DFT results

[r2SCAN] Tm2Be2O5 in P-1 (remark: 4f moments left out): magnetic moment = 0.00 μ_B/atom
[r2SCAN+rVV10] monoclinic gallium monotelluride in C2/m, No. 12: magnetic moment = 0.00 μ_B/atom
[r2SCAN+rVV10] Ba4O3 in R-3m, No. 166: magnetic moment = 0.00 μ_B/atom
[r2SCAN+rVV10] KS4 in C2, No. 5: magnetic moment = 0.00 μ_B/atom